Computed values

| compound | space group | case | method | calculated minimum vertical band gap [eV] |
|---|---|---|---|---|
| AgCd₂AlTe₄ | I-42m | pressurized to 1.5 GPa | PBEsol | 0.960 |